Calculated properties

formula, symmetry, theory, result
Hf2NbMn9, R-3m, r²SCAN, volume 15.2 Å³ per atom
Cs4HBr2F, P2/m, r2SCAN+rVV10, electron mass (along b) 0.56 m_e; electron mass (at 13° from [101]) 0.61 m_e; electron mass (at 12° from [10−1]) 0.97 m_e
Rb4GaBr7, C2, r2SCAN+rVV10 shifted to the HSE06 gap, refractive index at long wavelengths 1.71; electronic permittivity 2.91; refractive index at 589 nm 1.74; birefringence at long wavelengths 0.006; birefringence at 589 nm 0.003; Abbe number 28
SrCo2GeN, Cmcm, r²SCAN, shear modulus 71.3 GPa; Young's modulus 175 GPa; Poisson ratio 0.23; density 6.61 g/cm³; hydrostatic bulk modulus 108 GPa; universal anisotropy index 0.32
Y6Ge2PS3, C2/m, r²SCAN, colour CIELAB (L*) 64; colour CIELAB (a*) 2; colour CIELAB (b*) 2; colour CIELAB (C*) 3
K3(HF)2(HSO4)(SO4), C2, r²SCAN, electron density of states mass 0.55 m_e; effective density of conduction states at 300 K 1e+19 per cm³; distance to the next conduction band 1.41 eV; hole density of states mass 30 m_e; effective density of valence states at 300 K 4.2e+21 per cm³; distance to the next valence band 0.00 eV
CsNa2CeI6, R3, r2SCAN+U, energy above hull 29 meV/atom; density 3.95 g/cm³
YScNi2Si4, Amm2, r²SCAN, volume 15.5 Å³ per atom
Ca13Zn2, P-1, r²SCAN, resistivity times mean free path along worst axis 41.0 ×10⁻¹⁶ Ω m²; spin polarisation of current 13 %
Ba8Au5F, I-4, r²SCAN, "electrons per atom (filled shells, Ba 5p) 6.0; band centre from the Fermi level (filled shells, Ba 5p) -14.55 eV; electrons per atom (filled shells, Au 5d) 9.8; band centre from the Fermi level (filled shells, Au 5d) -4.77 eV; electrons per atom (filled shells, F 2p) 5.8; band centre from the Fermi level (filled shells, F 2p) -6.66 eV"
YNiSn4, Cmmm, r²SCAN, plasma frequency 4.10 eV; rms Fermi velocity 6.36 ×10⁵ m/s; resistivity times mean free path 21.5 ×10⁻¹⁶ Ω m²; lowest plasma frequency 2.30 eV; highest plasma frequency 5.00 eV; resistivity times mean free path along best axis 14.8 ×10⁻¹⁶ Ω m²
Mg2Rh3Ir3B4, Pm, r²SCAN, unscreened plasma energy of free electrons 4.16 eV; least unscreened plasma energy over polarisations 3.81 eV; lowest plasmon 17.67 eV; sunlight absorbed by an opaque piece 50 %; daylight through a 10 nm film 28 %; width of hyperbolic range 0.00 eV
Y8Sb4AsSe3, R-3m, r2SCAN+rVV10, permittivity at 633 nm (ε1) 7.3; permittivity at 633 nm (ε2) 6.2
Zr3NbPd12, P4/mmm, r²SCAN, formation energy -0.68 eV per atom
C2H5N11O2, P-1, r2SCAN+rVV10, nearest neighbours (H–N) 1.03 Å; nearest neighbours (O–N) 1.22 Å; nearest neighbours (N–N) 1.30 Å; nearest neighbours (C–N) 1.32 Å
SrRh2B2, Fddd, r²SCAN, mean interband ε2 from 800 to 2500 nm 24
CeAgSn, P6_3mc, r²SCAN, field gradient Vzz (Ag) 4.60 ×10²¹ V/m²; field gradient's asymmetry (Ag) 0.00; field gradient Vzz (Sn) 4.57 ×10²¹ V/m²; field gradient's asymmetry (Sn) 0.02
MnPd4PtAs, P4/mmm, r²SCAN, formation energy -0.46 eV per atom
Y5Pd4Zn, P4/mmm, r²SCAN, interband ε2 (0.5 eV) 56; interband ε2 (0.75 eV) 22; interband ε2 (1 eV) 14; interband ε2 (1.25 eV) 14; interband ε2 (1.5 eV) 14; interband ε2 (2 eV) 8.5
HfTi2AlN, P4/mmm, r²SCAN, quadrupole coupling size (Ti) 55.1 MHz; highest NQR line (Ti) 11.7 MHz; field gradient Vzz (Al) 0.86 ×10²¹ V/m²; field gradient's asymmetry (Al) 0.04; quadrupole coupling size (Al) 3.05 MHz; highest NQR line (Al) 0.915 MHz
PaGeO4Cl, C2/m, r²SCAN, distance to the next valence band 0.08 eV
Ac2CuOsO8, P-1, r2SCAN shifted to the HSE06 gap, refractive index at 589 nm (nearly perpendicular to the ab plane) 2.19; refractive index at 589 nm (at 23° from a) 2.98; refractive index at 589 nm (at 30° from b) 3.21
SrNiRuB2, I-4m2, r²SCAN, elastic constant (C11) 253 GPa; elastic constant (C12) 89.3 GPa; elastic constant (C13) 35.5 GPa; elastic constant (C33) 141 GPa; elastic constant (C44) 37.4 GPa; elastic constant (C66) 119 GPa
Ca2Mg2Zn, R-3m, r²SCAN, states at the Fermi level per eV per atom of its element (Ca 3d) 0.72; states at the Fermi level per eV per atom of its element (Zn 3d) 0.005